At the AM05 level, the neutral point defect As<sub>Ga</sub> in cubic As<sub>3</sub>Ga<sub>4</sub>N (space group P-43m) (32-atom cell) (remark: doubtful) shows a density of states within about 0.4 eV of the Fermi energy of 0.067 states/eV per atom.
According to GGA-PBEsol, cubic ordered K<sub>0.25</sub>Na<sub>0.75</sub> (space group Fm-3m) has a density of states within about 0.4 eV of the Fermi energy of 0.521 states/eV per atom, a shear modulus (VRH average) of 2.22 GPa, a Hill-averaged Young's modulus of 5.97 GPa and a Voigt-Reuss-Hill Poisson ratio ν<sub>VRH</sub> of 0.347.
According to optB88-vdW, Ta substituting for Ti (8-fold site) in Ti7Nb3Si6 (space group P-62m) (14.3% Ta) has a density of states within about 0.4 eV of the Fermi energy of 0.829 states/eV per atom.
According to GGA-PBEsol, the neutral point defect O<sub>i</sub> in hexagonal CRe<sub>2</sub> (space group P6<sub>3</sub>/mmc) (24-atom cell) has a density of states within about 0.4 eV of the Fermi energy of 0.357 states/eV per atom.
At the GGA-PBE level, hexagonal Cu<sub>4</sub>Si<sub>2</sub>Zr<sub>3</sub> (space group P-62m) shows a density of states within about 0.4 eV of the Fermi energy of 0.393 states/eV per atom.
At the GGA-PBE level, P substituting for Se (site 2 of 4) in TaW3Se8 (space group P-6m2) (4.17% P) shows a density of states within about 0.4 eV of the Fermi energy of 0.283 states/eV per atom.
According to optB88-vdW, trigonal NbSi<sub>2</sub> (space group P3<sub>1</sub>12) has a density of states within about 0.4 eV of the Fermi energy of 0.316 states/eV per atom.
According to LDA, trigonal ordered Hf<sub>0.5</sub>Ti<sub>0.5</sub>Te<sub>2</sub> (space group P-3m1) has a density of states within about 0.4 eV of the Fermi energy of 0.407 states/eV per atom.
At the LDA level, the point defect Au<sub>Fe</sub> in hexagonal Al<sub>9</sub>BaFe<sub>2</sub> (space group P6/mmm) (16.7% Au) shows a density of states within about 0.4 eV of the Fermi energy of 0.438 states/eV per atom.
According to r²SCAN+SOC, the point defect Hf<sub>Zr</sub> in C15 V<sub>2</sub>Zr (25% Hf) has a density of states within about 0.4 eV of the Fermi energy of 1.714 states/eV per atom.
At the r²SCAN+rVV10 level, monoclinic Al<sub>9</sub>NbTaTi (space group Cm) shows a density of states within about 0.4 eV of the Fermi energy of 0.247 states/eV per atom.
At the WC level, the point defect In<sub>Al</sub> in hexagonal AlC<sub>2</sub>W<sub>3</sub> (space group P6<sub>3</sub>/mmc) (25% In) shows a density of states within about 0.4 eV of the Fermi energy of 0.602 states/eV per atom.
At the GGA-PBEsol level, the point defect Li<sub>Zn</sub> (next to 12 Zn) in cubic MoZn<sub>7</sub> (space group Fm-3m) (1 in 28) shows a density of states within about 0.4 eV of the Fermi energy of 0.245 states/eV per atom.
At the r²SCAN level, β1-AlCu<sub>3</sub> shows a density of states within about 0.4 eV of the Fermi energy of 0.285 states/eV per atom.
At the r²SCAN level, the point defect P<sub>C</sub> in rock-salt CV (1 in 16) shows a density of states within about 0.4 eV of the Fermi energy of 0.498 states/eV per atom.
At the PBE+D3(BJ) level, the point defect P<sub>Se</sub> in monoclinic S<sub>2</sub>Se<sub>2</sub>SnZr (space group P2/m) (12.5% P) shows a density of states within about 0.4 eV of the Fermi energy of 0.240 states/eV per atom.
At the LAK level, CoP<sub>3</sub> skutterudite (remark: doubtful) shows a density of states within about 0.4 eV of the Fermi energy of 0.021 states/eV per atom.
At the WC level, the point defect O<sub>N</sub> in rock-salt HfN (1 in 16) shows a density of states within about 0.4 eV of the Fermi energy of 0.281 states/eV per atom.
According to rev-vdW-DF2, the point defect Sb<sub>S</sub> in hexagonal MoS<sub>2</sub>Se<sub>2</sub>Ta (space group P-6m2) (under -3% of biaxial strain in the (0001) plane (on the ordered crystal's own axes), 1 in 8) (remark: doubtful) has a density of states within about 0.4 eV of the Fermi energy of 0.586 states/eV per atom.
According to GGA-PBEsol, Zn substituting for Au (site 2 of 3) in Au5CuSn6 (space group R-3) (20% Zn) has a density of states within about 0.4 eV of the Fermi energy of 0.365 states/eV per atom.
According to PW91, the neutral point defect Mg<sub>Hf</sub> in orthorhombic B<sub>4</sub>HfMg (space group Pmmm) (24-atom cell) has a density of states within about 0.4 eV of the Fermi energy of 0.190 states/eV per atom.
At the GGA-PBE level, MnP-type WP (space group Pnma) shows a density of states within about 0.4 eV of the Fermi energy of 0.482 states/eV per atom.
According to r²SCAN, cubic Mo<sub>4</sub>ScTa (space group F-43m) has a density of states within about 0.4 eV of the Fermi energy of 0.505 states/eV per atom.
At the LDA level, rhombohedral Al<sub>4</sub>C<sub>5</sub>HfZr (space group R3m) shows a density of states within about 0.4 eV of the Fermi energy of 0.159 states/eV per atom.
According to GGA-PBEsol, monoclinic Fe<sub>3</sub>Ge<sub>6</sub>HfMn<sub>3</sub> (space group P2) has a density of states within about 0.4 eV of the Fermi energy of 0.688 states/eV per atom, a degree of spin polarisation around E<sub>F</sub> of -25.83 % and a maximum local spin moment of 1.826 Bohr magnetons.
According to r²SCAN, the point defect Al<sub>Si</sub> (next to 3 Ge, 5 Mo and 2 Si) in orthorhombic GeMo<sub>3</sub>Si<sub>5</sub> (space group Fmm2) (1 in 15) has a density of states within about 0.4 eV of the Fermi energy of 0.204 states/eV per atom.
At the GGA-PBEsol level, the neutral point defect V<sub>Ta</sub> (11-fold site) in orthorhombic Ge<sub>3</sub>Ta<sub>5</sub> (space group Fmmm) (32-atom cell) shows a density of states within about 0.4 eV of the Fermi energy of 0.361 states/eV per atom.
According to GGA-PBEsol, Ti substituting for Nb in NbWMo (space group P3m1) (1 in 9) has a density of states within about 0.4 eV of the Fermi energy of 0.539 states/eV per atom.
According to SCAN, Ti3Co3Si2Ge (space group P-6) has a density of states within about 0.4 eV of the Fermi energy of 0.616 states/eV per atom, a degree of spin polarisation around E<sub>F</sub> of 5.26 % and a maximum local spin moment of 0.553 Bohr magnetons.
According to r²SCAN, the neutral point defect O<sub>i</sub> in monoclinic ordered W<sub>0.5</sub>Mo<sub>0.5</sub>Si<sub>2</sub> (space group P2<sub>1</sub>/m) (24-atom cell) has a density of states within about 0.4 eV of the Fermi energy of 0.138 states/eV per atom.
According to GGA-PBEsol, the point defect F<sub>O</sub> in rutile-type O<sub>2</sub>Rh (6.25% F) (remark: doubtful: the average over energy may be far from the value at the Fermi level itself, and can even change the other way) has a density of states within about 0.4 eV of the Fermi energy of 0.554 states/eV per atom.
At the RPBE level, the neutral point defect Co<sub>Ni</sub> in rhombohedral CoNiSi<sub>4</sub> (space group R-3m) (24-atom cell) shows a density of states within about 0.4 eV of the Fermi energy of 0.225 states/eV per atom.